Calculated properties

Calculations on Sc3InSe6 (R3) with PBEsol yield a m_h* (harmonic average over directions) of 0.319 mₑ.